DFT results

| Crystal | Case | Theory | Remark | Shortest central atom–ligand distance d(Rh–O) [angstrom] | Longest Rh(center)–O(ligand) distance [angstrom] | min ∠O-Rh-O [deg] | Maximum O-Rh-O angle [deg] |
|---|---|---|---|---|---|---|---|
| gaseous RhO(OH)2⁻ | singlet, anion of: dihydroxooxorhodium | ωB97X-D3(BJ) | a ground state's spin is unsure | 1.702 | 1.929 | 118 | 123 |